Calculated properties

Compound, Symmetry, Case, Functional, Result
Co₇Sn, No. 225, "under uniaxial strain of +2.4% in the [110] direction, other dimensions fixed", PBEsol, mean NN distance 2.529 Å; shortest Co–X distance (X in the first shell) 2.529 Å; longest Co–X distance (X = first-shell neighbor) 2.590 Å
Li₂BaGeSTeSe₂, No. 8, keeping the Li₂BaSiSTeSe₂ lattice, HSE06, mean NN distance 2.466 Å; average distance from the Ge site to its 4 nearest neighbors 2.369 Å
AgGa2S3Br, Cm, on the lattice of AgGa2S3I, r2SCAN, mean NN distance 2.320 Å; average distance from the Br site to its 2 nearest neighbors 2.580 Å
BaPb₂Te₃, No. 164, "+1% (0001) biaxial strain, out-of-plane dimension fixed", HSE06, mean NN distance 3.340 Å; shortest Pb–X distance (X in the first shell) 3.311 Å; longest Pb–X distance (X = first-shell neighbor) 3.312 Å